Computed values

Within HSE06+rVV10 on r²SCAN+rVV10 geometries, one Ir atom on free-standing monolayer GaS with one S vacancy in the upper face (remark: the same calculation in r2SCAN+rVV10 missed its lab check) is found to have a binding energy (at its deepest site, against the free atom, positive if bound) of 7.66 eV and an energy relative to an adatom on the pristine sheet (at its deepest site) of -4.50 eV.
An O atom (bonded to 1 In and 2 Zn at 1.85 to 2.08 Å) in low-density a-InGaZnO₄ (ρ = 4.75 g/cm³) (pristine, quenched model 2) was studied in r²SCAN with semicore states (remark: such values missed their lab check; a learned potential made the glass), where its quadrupole coupling C_Q of ¹⁷O equals 5.77 MHz.
Within HISS, interstitial H near the a-Al₂O₃/a-SiO₂ interface (amorphous SiO₂ layer, 5.1 Å away from interface 1, bonded to 1 oxygen when the charge is +1 and to 1 silicon when it is -1) (remark: one site in one model; a metastable level in HSE06; its depth differs with its charge; the same calculation in HSE06 missed its lab check) is found to have a transition level above valence band of amorphous Al2O3 (+1/0) of 5.72 eV and a transition level above valence band of amorphous Al2O3 (0/-1) of 3.19 eV.
RhH₂F⁺(g) dissociating from its rearranged geometry to RhHF(g) and H⁺(g) was studied in ωB97M-V//ωB97X-D3(BJ) (remark: not checked against measurements; a ground state's spin is unsure), where its dissociation energy at 0 K equals 6.84 eV.
A free-standing 1.11 nm thick (0001) film of MoP (space group P-6m2) (7 atomic layers, both faces Mo-terminated, with 5.5 F atoms/nm² adsorbed in an ordered layer on the top face, 300 K, current along [1-100]) was studied in PBEsol + non-self-consistent spin-orbit coupling on rescaled r²SCAN geometries (remark: not checked against measurements; functionals differ widely on its moments), where its ballistic conductance per width (Fermi level shifted by -0.2 eV) equals 9.85 G₀/nm, its ballistic conductance per width (Fermi level shifted by -0.1 eV) equals 9.79 G₀/nm, its ballistic conductance per width (Fermi level shifted by +0.1 eV) equals 8.10 G₀/nm and its ballistic conductance per width (Fermi level shifted by +0.2 eV) equals 7.75 G₀/nm.
A Zn atom (bonded to 4 O at 1.91 to 2.03 Å) in amorphous In-Zn oxide (In:Zn = 1:5) (defect-free, quenched sample 2) was studied in r2SCAN (remark: such values missed their lab check; a learned potential made the glass; the sign means little, as η is near 1), where its quadrupole coupling C_Q of ⁶⁷Zn equals 18.3 MHz and its field-gradient asymmetry η equals 0.92.
Be-substituted rocksalt MgO (4 Be_Mg per 16-f.u. cell) (one quasi-random cell, (001) film clamped to the lattice of VN, space group P1, pseudocubic axes a ≤ b, single domain at 0 K and fixed strain) was studied in PBEsol (remark: the same calculation in r2SCAN+rVV10 missed its lab check; r2SCAN+rVV10 misses the rise in permittivity seen in real (Be,Mg)O films), where its mean static permittivity equals 10.8, its static permittivity normal to the film equals 13.3, its static permittivity along a equals 8.97, its static permittivity along b equals 10.1 and its static permittivity along c equals 13.3.
Bi replacing Al in wurtzite aluminum nitride (space group P6₃mc) was studied in r²SCAN with HSE06 band edges (remark: spin-orbit coupling matters here, and is left out; an unsure finite-size correction; the host's gap may be too narrow), where its transition level above valence band (+2/+1) equals 1.83 eV and its transition level below conduction band (+2/+1) equals 3.77 eV.
A Ge-for-Al substitution (GeAl) in AlSb (aluminium antimonide) (q = +1, n_def = 1 × 10²⁰ cm⁻³, no scattering by free carriers) was studied in r²SCAN + T-matrix and Boltzmann transport (remark: this method missed its lab check on dopants that give free carriers; the defect's scattering is probably a little low), where its lattice thermal conductivity at 300 K (free paths limited by boundaries to 20 nm) equals 5.45 W/(m K), its lattice thermal conductivity at 300 K (free paths limited by boundaries to 100 nm) equals 13.8 W/(m K) and its lattice thermal conductivity at 300 K (free paths limited by boundaries to 1000 nm) equals 28.4 W/(m K).
An N atom (bonded to 2 C and Sn, and to Hf of the surface) of intact adsorbed Sn(NMe2)4 on a-HfO₂ with OH coverage of 6.7 nm⁻² (coverage 0.84 × 10¹⁴ cm⁻²) was studied in PBEsol ΔSCF on r²SCAN+rVV10 geometries (remark: not checked against measurements; one small patch, and a learned potential made the glass; at best metastable, as a reacted form is lower; a bond of the surface opens), where its core-level N 1s binding-energy shift (relative to N bonded to 2 C and Sn in gaseous Sn(NMe2)4) equals -0.21 eV.
Within PBEsol (partly with r²SCAN force constants) + T-matrix and Boltzmann transport, Na at an interstitial site (Naᵢ) in cubic BN (boron nitride) (space group F4̄3m) (q = +1, n_def = 1 × 10²⁰ cm⁻³, no scattering by free carriers) (remark: the same calculation in r2SCAN missed its lab check on dopants that give free carriers; the defect's scattering is probably a little low) is found to have a lattice thermal conductivity at 200 K of 604 W/(m K), a lattice thermal conductivity at 400 K of 257 W/(m K) and a lattice thermal conductivity at 600 K of 211 W/(m K).
the gas-phase dissociation TiCpCl3 → TiCpCl2 + Cl was studied in r²SCAN-D4//ωB97X-D3(BJ) (remark: not checked against measurements), where its bond dissociation energy at 0 K equals 3.86 eV.
Within PBEsol, a 5-atom platinum nucleus on clean TiN(111) (Ti-terminated) (lowest in energy among the heaped or upright isomers) (remark: includes a change of the slab's own moment; the slab's magnetism may be an artefact) is found to have a shortest Pt-Pt distance within the cluster of 2.61 Å, a shortest distance to a surface Ti atom of 2.43 Å, a net Bader charge on the cluster of -3.99 e, a net Hirshfeld spin moment on the cluster of 0.0 μB and an adhesion energy against the free cluster frozen in this shape (positive if bound) of 20.56 eV.
An O atom (bonded to 1 In, 2 Ga and 1 Zn; to 1 In and 2 Ga without the defect; 2.78 Å from the defect) at an O vacancy (charge +2; the missing O was bonded to 2 In, 1 Ga and 1 Zn; nearest metals Ga at 1.7 Å, Zn at 2.1 Å, In at 2.4 Å, In at 2.5 Å and In at 3.5 Å) in amorphous 2:3:1 indium-gallium-zinc oxide was studied in r2SCAN (remark: such values missed their lab check; a learned potential made the glass; includes a lasting rearrangement of the glass), where its quadrupole coupling C_Q of ¹⁷O equals 2.32 MHz and its field-gradient asymmetry η equals 0.84.
A Cl atom (bonded to Si, and to Ru of the surface) of intact adsorbed SiCl2 on Ru(0001) surface with a 1/4 ML p(2×2) oxygen adlayer in hcp hollow sites (coverage 0.99 × 10¹⁴ cm⁻²) was studied in PBEsol ΔSCF on r²SCAN+rVV10 geometries (remark: its lab check passed, but had no case like this; a bond of the surface opens), where its core-level Cl 2p3/2 binding energy (from the Fermi level, calibrated to one measured line) equals 198.80 eV.
Al/Ta co-substituted Pca2₁ Hf₀.₅Zr₀.₅O₂ (Al on 3.12% of cation sites, Ta on 3.12% of cation sites) (σ = 0, Hf₁₅Zr₁₅AlTaO₆₄ SQS (one configuration), homogeneous P reversal through P4_2/nmc) was studied in r²SCAN+rVV10 (remark: not checked against measurements), where its switching barrier equals 47.3 meV per formula unit, its energy of the reversed state relative to the start, with the dopants left in place equals 0.6 meV per formula unit and its spontaneous polarization (half the charge switched along c) equals 51.4 μC/cm².
Within r²SCAN+rVV10, antipolar orthorhombic (Pbca) Hf₀.₅Zr₀.₅O₂ doped with 6.25 cat.% Gd, charge-compensated by oxygen vacancies on 1.56% of the O sites (Hf₁₅Zr₁₅Gd₂O₆₃ SQS supercell, one configuration, matched to the polar phase's (111) plane at +3% biaxial strain, own lowest-energy orientation) is found to have an effective coordination number of Gd of 7.0, a mean bond length of Gd of 2.355 Å, an effective coordination number of Hf of 6.6, a mean bond length of Hf of 2.145 Å, an effective coordination number of Zr of 6.5 and a mean bond length of Zr of 2.155 Å.
Within r²SCAN+rVV10, an inhibitor layer of benzotriazole (bound by benzotriazole + OH* → C6H4N3* + H2O) on methylated amorphous SiO2 (a model of SiOCH), with 2.8 Si-CH3 and 1.4 OH per nm² (1.45 nm² cell) (remark: this method missed its lab check on layers' densities and losses; another form might fill its gaps; one patch of a glass that a learned potential made; the full layer is unfavourable at 200 °C and 100 Pa; the slab may have a lower form; this layer may not form) is found to have a saturation coverage (until sites run out or further molecules gain over 0.5 eV less than the first) of 0.7 molecules per nm².
Within rev-vdW-DF2//r²SCAN+rVV10, the reaction SiH2Cl* → SiH2* + Cl* (decomposition of an adsorbed fragment; the group's Cl moves to a surface Si atom that is three or more bonds from its site, and its Si atom bonds to a surface Si atom that is two bonds from its site) at the two atoms of one dimer (Si-SiH2Cl and Si-Cl) on otherwise uncovered silicon (001) surface with 2×1 periodicity (periodic surface cell, 2.36 nm²) (remark: r2SCAN+rVV10 missed its lab check on barriers; a state with two lone dangling bonds may have a lower, spin-polarized form) is found to have an activation barrier of 0.57 eV and a reverse barrier of 0.92 eV.
the TaClBr₃ + Cl⁺ + 2e⁻ channel in the electron ionization of gas-phase TaCl₂Br₃ was studied in ωB97M-V//ωB97X-D3(BJ) (remark: not checked against measurements), where its thermochemical threshold energy at 0 K equals 16.41 eV.
monoclinic P21/c ZrO₂ with 6.25% cation-site Ga doping and 1.56% of O sites vacant for charge compensation (fully relaxed, single Zr₃₀Ga₂O₆₃ SQS) was studied in r²SCAN+rVV10, where its effective coordination number of Ga equals 5.1, its mean bond length of Ga equals 1.983 Å, its effective coordination number of Zr equals 6.6, its mean bond length of Zr equals 2.134 Å, its effective coordination number of O equals 3.4 and its mean bond length of O equals 2.127 Å.
An ordered monolayer of the carboxylic acid C11H5F17O2 (R-COOH → RCOO* + ½ H2, R = 1H,1H,2H,2H-perfluorodecyl) on clean Cu(111) was studied in rev-vdW-DF2 (remark: this kind of calculation missed its lab check), where its packing density with the lowest energy per molecule (out of 2.6, 3.04 and 3.64) equals 3.64 molecules/nm².
Within r2SCAN, w-GaN:Sc with Sc at 16.7% of cation sites ((0001) layer biaxially strained by +2%, one quasi-random Ga₄₀Sc₈N₄₈ structure, one polar domain) (remark: not checked against measurements) is found to have a piezoelectric constant e33 of 1.59 C/m², a piezoelectric constant e31 of -0.31 C/m², a piezoelectric constant e15 of -0.15 C/m² and a piezoelectric constant e31,f of a clamped film of -0.92 C/m².
Within PBEsol, C at the Cu(111)/Ta-terminated rock-salt TaN(111) coincidence interface (area per solute 0.72 nm², supercell with 13:9 surface cells, rotation angle 13.9°, in-plane strains in TaN of -2.3% and -2.3%) (remark: the same calculation in r2SCAN missed its lab check; an idealized interface, with no sites tried inside the TaN; the partner has distorted; the conductor would break within itself first) is found to have a Rice-Wang change in the work of separation per solute atom (negative if embrittling) (solute on the TaN fracture surface) of -1.10 eV.